Simulation summary

Compound & Symmetry & Theory & εs \\
\hline
hexagonal RbBrCl₂ & P6₃/mmc, no. 194 & DFT (PBEsol) & 5.7 \\